Computed values

formula  space group  case  experiment  functional  remark  result
trigonal ZnSiN2 (11-20) surface  P3m1, #156  film 4.6 angstroms in thickness  -  PBEsol  -  ionization potential (IP) 5.62 eV
tetragonal TaRuNiAl (110) surface  P4mm, #99  film 10.7 angstroms in thickness  -  PBE  -  vacuum work function 4.45 eV
alpha-Li3N  -  neutral lithium self-interstitial, 32-atom host supercell  -  PBE+D3(BJ)  doubtful  net μ_spin per cell 0.368 Bohr magnetons; largest atomic spin magnetic moment 0.008 Bohr magnetons
monoclinic In6Se5S  Cm, #8  sheet, 2-layer stack  -  revPBE+D3(BJ)  -  computed direct band gap 1.200 eV
trigonal ScCu2InO4  P-3m1, #164  neutral scandium-on-copper antisite, (0001) biaxial strain ε = -1%, 32-atom cell, relative to the pure elements  -  PBE  -  defect formation enthalpy ΔHf -1.49 eV
α-Ta2C  P-3m1  -  -  PBE  -  near-Fermi-level density of states (DOS, window half-width ≈ 0.2 eV) 0.239 states/eV per atom; Fermi velocity averaged over the Fermi surface 4.060 10⁵ m/s
orthorhombic Ga2S2Se (100) surface  Imm2, #44  film 5.6 angstroms in thickness  -  PBE  -  surface energy 0.36 J/m2
TiVSiGe  Pmm2  Ta substituting for Ti (next to 4 Ge, 2 Si and 6 Ti), 1 in 8  -  r2SCAN  -  cell parameter a 2.914 Å; b-axis length 8.125 Å; unit-cell parameter c 4.924 Å; average distance from the dopant site to its 12 nearest neighbors 2.798 Å; volume change per atom 0.505 %
trigonal PtMoSe3Te  P3m1, #156  neutral molybdenum vacancy, vs. pure elements, 24 atoms/cell  -  rev-vdW-DF2  -  defect formation enthalpy ΔHf 3.23 eV
NaNbSe2  P63/mmc  (11-20) surface, 7.0 Å film  -  PBEsol  -  mean nearest-neighbor separation 2.611 Å; film thickness measured between the outermost atomic centers 6.083 Å; shortest interatomic distance d_min 2.513 Å
SiSn  P-6m2  (0001) surface, 7.0 Å film, hydrogen-capped  -  PBEsol  doubtful: it includes the strain energy of another functional's geometry  surface energy γ relative to the bulk crystal and gas-phase H2 0.398 J/m2
orthorhombic Ti2N2O (010) surface  Cmc21, #36  film 9.1 angstroms in thickness  -  PBE  -  computed direct band gap 2.023 eV
α-LiGaO2  R-3m, #166  -  LiGaO2 (Pna21): static permittivity = 8.5 (for longitudinal-wave transducer element)  PBEsol  -  low-frequency dielectric constant 16.0
Ga3NPAs  P3m1  (11-20) surface, 5.6 Å film  -  PBE  -  surface energy 0.47 J/m2
tetragonal IrO2 (100) surface  P42/mnm, #136  film 6.8 angstroms in thickness  -  PBE  -  near-Fermi-level density of states (DOS, window half-width ≈ 0.2 eV) 0.818 states/eV per atom
orthorhombic NaLi2C3  Imm2, #44  -  -  PBEsol  -  computed Eg 3.27 eV
K4SbP2  Cmcm  -  -  PBE+D3(BJ)  -  computed Eg 0.00 eV
Ta3Te5S  -  sheet  -  PET-MAD-S 1.6 (machine-learned potential)  doubtful: the cell and its end members may not have kept one structure  mixing enthalpy ΔH_mix with respect to TaS2 and TaTe2 in the same 2D structure -10.14 meV/atom
Sr2MgH6  -  (10-10) film, ≈9-Å-thick layer with the outermost H substituted by Cl, indices in the ordered crystal's lattice basis  -  HSE06@PBE  -  electron affinity 1.35 eV
monoclinic Hf2Ti4C3N3  Cm, #8  iron dopant on a titanium site (site 1 of 4), 25% Fe-doped  -  r2SCAN+rVV10  -  near-Fermi-level density of states (DOS, window half-width ≈ 0.4 eV) 0.291 states/eV per atom
W4PS5Se2  Cm  far pair  -  PBE+D3(BJ)  -  d_min(P–P) 6.160 Å
rhombohedral ordered Cs0.5Rb0.5O3Cl  R3m, #160  -  -  PBE+D3(BJ)  -  computed Eg 5.48 eV
orthorhombic Cu2NiSn (100) surface  Pmn21, #31  film 4.3 angstroms in thickness  -  PBE  doubtful: it includes the strain energy of another functional's geometry  surface energy 1.13 J/m2
Sc2Se2Te  R3m  under -1% of biaxial strain in the (0001) plane  -  LDA  -  computed E_gap (HOMO-LUMO) 0.000 eV